Calculated properties

We ran PBEsol on a (110)-oriented surface of AsBiGa2 [I-42d] (19.1-Å-thick slab) and found that its theoretical minimum direct band gap is 0.183 eV.
We ran SCAN+rVV10 on Al4PAs3 [P3m1] and found that its theoretical minimum direct band gap is 2.231 eV.
We ran HSE06 on AcHO2 [P21/m] and found that its theoretical minimum direct band gap is 4.908 eV.
We ran HISS on a (110)-oriented surface of HNSr [I4mm] (15.9-Å-thick slab) and found that its theoretical minimum direct band gap is 2.329 eV.